With GGA-PBEsol, we obtain for the (100) tetragonal CuZrSiP surface [P4/nmm, tetragonal] (3.6-Å-thick slab) a mean nearest-neighbor separation of 2.367 Å, a height difference between the highest and lowest nuclei in the film of 2.768 Å and a shortest interatomic distance d_min of 2.272 Å. With GGA-PBEsol, we obtain for the (100) orthorhombic ordered Ta0.25Nb0.75S2 surface [Cmmm, orthorhombic] (8.5-Å-thick slab) a mean nearest-neighbor separation of 2.352 Å, a height difference between the highest and lowest nuclei in the film of 8.234 Å and a shortest interatomic distance d_min of 2.296 Å. With GGA-PBEsol, we obtain for the (100) surface of WGeSi [Ibam] (8.0 Å film) a mean nearest-neighbor separation of 2.576 Å, a height difference between the highest and lowest nuclei in the film of 6.874 Å and a shortest interatomic distance d_min of 2.524 Å. Calculations on the (11-20) trigonal AlGaAg2O4 surface [P-3m1, trigonal] (4.5-Å-thick slab) with GGA-PBE yield a mean nearest-neighbor separation of 1.904 Å, a height difference between the highest and lowest nuclei in the film of 3.168 Å and a shortest interatomic distance d_min of 1.769 Å.